Simulation summary

tetragonal HgBeSi₂P₄ (space group I4̄, tetragonal)
functional: r2SCANh
computed energy band gap: 1.95 eV